DFT (PBEsol) run on Cu3V2O8 [P-1], Ge substituting for V, 1 in 4 (remark: doubtful: the cells may be in different spin or electronic states, so their differences needn't come from the stated change) finished: spin polarisation near the Fermi level = -6.42 %, largest spin moment on one atom = 0.542 μB
optPBE-vdW run on LaNiO3 [R-3c] finished: density of states within about 0.4 eV of the Fermi level = 0.351 states/eV per atom
r2SCAN meta-GGA run on Al4Cu2Co, (100)-oriented slab, about 12 Å thick, orientation given in the ordered crystal's axes, with indium in place of the outermost aluminum finished: density of states within about 0.2 eV of the Fermi level = 0.491 states/eV per atom
SOGGA run on Pt2Au4GaSn5 [P1], far pair finished: density of states within about 0.4 eV of the Fermi level = 0.392 states/eV per atom
r2SCAN meta-GGA run on cubic double perovskite NbAlSr2O6, hafnium on the niobium site (Hf_Nb), 1/4 substitution (remark: doubtful) finished: net spin moment of the cell = 0.332 μB, largest spin moment on one atom = 0.030 μB
HISS run on GaMg2Ba2 [P-1], silicon on the gallium site (Si_Ga), 1/6 substitution finished: density of states within about 0.4 eV of the Fermi level = 0.490 states/eV per atom
DFT (PBEsol) run on BiHgBaNa [F-43m], (110) surface, 14.1 Å thick finished: electron affinity = 2.9 eV
DFT-LDA run on FeTlS2 [C2/m], (100) surface, 15.1 Å thick (remark: not the ground state; doubtful) finished: density of states within about 0.2 eV of the Fermi level = 0.658 states/eV per atom